DFT results

Measurements on NiCl2 (R-3m) find a density of 3.55 g/cm³ (hexagonal, 298 K) and a cohesive energy of 3.33 eV per atom.
Task: estimate the r2SCAN+rVV10 result for CdCl2-type nickel chloride.
Answer: mass per unit volume 3.66 g/cm^3, energy relative to competing phases -369 meV per atom and cohesion energy 3.64 eV/atom

Q: What does r2SCAN+U+rVV10 give for NbO8Ti4 (space group Cm)?
A: The mass per unit volume is 4.60 g/cm^3, the energy relative to competing phases is 168 meV per atom and the density of states at the Fermi energy is 0.03 per eV per atom.

In the lab, K0.5Rb0.5Cl (alloy, rock salt, Fm-3m) shows a density of 2.434 g/cm³ (300 K, X-ray density).
Task: estimate the r2SCAN result for Cl2KRb (space group R-3m).
Answer: mass per unit volume 2.42 g/cm^3, energy relative to competing phases 3 meV per atom and cohesion energy 3.28 eV/atom

Task: estimate the r2SCAN result for Al32B (space group Pm-3m) (without spin polarization).
Answer: mass per unit volume 2.79 g/cm^3, cohesion energy 3.63 eV/atom and density of states at the Fermi energy 0.377 per eV per atom

Task: estimate the r2SCAN result for AlSiZr2 (space group Amm2).
Answer: mass per unit volume 5.25 g/cm^3, energy relative to competing phases 25 meV per atom, cohesion energy 5.69 eV/atom and density of states at the Fermi energy 0.48 per eV per atom

Task: estimate the r2SCAN+rVV10 result for In5Bi2 (space group C2/m).
Answer: mass per unit volume 8.36 g/cm^3, energy relative to competing phases 63 meV per atom, cohesion energy 2.58 eV/atom and density of states at the Fermi energy 0.49 per eV per atom

Q: What does r2SCAN give for HgPd12Th3 (space group P4/mmm)?
A: The mass per unit volume is 12.62 g/cm^3, the energy relative to competing phases is -4 meV per atom, the cohesion energy is 5.02 eV/atom and the density of states at the Fermi energy is 0.16 per eV per atom.

In the lab, LiZnAs (F-43m) shows a density of 4.58 g/cm³ (zincblende).
Task: estimate the r2SCAN result for Nowotny–Juza lithium zinc arsenide.
Answer: mass per unit volume 4.75 g/cm^3, energy relative to competing phases -123 meV per atom and cohesion energy 2.60 eV/atom

Q: What does r2SCAN+U+rVV10 give for Ni(ClO4)2 (space group R-3)?
A: The mass per unit volume is 3.15 g/cm^3 and the energy relative to competing phases is 66 meV per atom.

Q: What does r2SCAN give for Ti4TaGe3 (space group I4/mcm)?
A: The mass per unit volume is 7.60 g/cm^3, the energy relative to competing phases is 23 meV per atom, the cohesion energy is 5.45 eV/atom and the density of states at the Fermi energy is 0.67 per eV per atom.

Q: What does r2SCAN+U give for FeMg3O4 (space group C2/m)?
A: The mass per unit volume is 4.19 g/cm^3 and the energy relative to competing phases is 12 meV per atom.

Task: estimate the r2SCAN result for Ga2Si2O7 (space group P21/c).
Answer: mass per unit volume 4.23 g/cm^3, energy relative to competing phases 32 meV per atom and cohesion energy 5.70 eV/atom

In experiments on Pb2Rh3S2 (R-3m), the density is 9.74 g/cm³ (rhodplumsite).
Q: What does r2SCAN give for rhodplumsite (Pb2Rh3S2)?
A: The mass per unit volume is 9.82 g/cm^3, the energy relative to competing phases is -53 meV per atom, the cohesion energy is 4.45 eV/atom and the density of states at the Fermi energy is 0.50 per eV per atom.

Task: estimate the r2SCAN result for FeSn3Tc2 (space group Cmmm).
Answer: mass per unit volume 8.47 g/cm^3, cohesion energy 4.45 eV/atom and density of states at the Fermi energy 0.58 per eV per atom

Task: estimate the r2SCAN result for Ca5O6Sr (space group C2/m).
Answer: mass per unit volume 3.70 g/cm^3, energy relative to competing phases 19 meV per atom and cohesion energy 5.60 eV/atom

Task: estimate the r2SCAN result for HgPbPd3Se2 (space group R-3m).
Answer: mass per unit volume 10.06 g/cm^3, energy relative to competing phases 3 meV per atom, cohesion energy 3.34 eV/atom and density of states at the Fermi energy 0.29 per eV per atom

Task: estimate the r2SCAN result for PtY2Zn (space group P2_1/m).
Answer: mass per unit volume 8.04 g/cm^3, energy relative to competing phases -2 meV per atom, cohesion energy 4.73 eV/atom and density of states at the Fermi energy 0.74 per eV per atom

Q: What does r2SCAN give for N3O2Zr8 (space group C2/m)?
A: The mass per unit volume is 6.92 g/cm^3, the energy relative to competing phases is 49 meV per atom, the cohesion energy is 6.84 eV/atom and the density of states at the Fermi energy is 0.47 per eV per atom.

Q: What does r2SCAN+rVV10 give for thallium tantalum selenide (space group I-43m)?
A: The mass per unit volume is 7.53 g/cm^3, the energy relative to competing phases is -45 meV per atom and the cohesion energy is 3.93 eV/atom.

Q: What does r2SCAN give for Pb2TmSbO6 (space group C2/c)?
A: The mass per unit volume is 9.41 g/cm^3 and the energy relative to competing phases is 18 meV per atom.

Task: estimate the r2SCAN result for Pb2PdZr6 (space group P-62m).
Answer: mass per unit volume 8.70 g/cm^3, energy relative to competing phases 9 meV per atom, cohesion energy 5.24 eV/atom and density of states at the Fermi energy 0.78 per eV per atom

Q: What does r2SCAN give for AuNSr2 (space group Cmcm)?
A: The mass per unit volume is 6.82 g/cm^3, the energy relative to competing phases is 3 meV per atom, the cohesion energy is 3.70 eV/atom and the density of states at the Fermi energy is 0.08 per eV per atom.

Q: What does r2SCAN give for CuMgPt4 (space group Cmmm)?
A: The mass per unit volume is 16.37 g/cm^3, the energy relative to competing phases is 86 meV per atom, the cohesion energy is 5.11 eV/atom and the density of states at the Fermi energy is 0.59 per eV per atom.

Task: estimate the r2SCAN result for Au2BiPd3 (space group P-3m1).
Answer: mass per unit volume 14.58 g/cm^3, energy relative to competing phases 20 meV per atom, cohesion energy 3.74 eV/atom and density of states at the Fermi energy 0.40 per eV per atom